First-principles data

rev-vdW-DF2 run on Ti on W's site beside O on Se's site in free-standing monolayer 2H-WSe2 (remark: not checked against measurements) finished: pair binding energy (neutral defects, positive means attraction) = 0.38 eV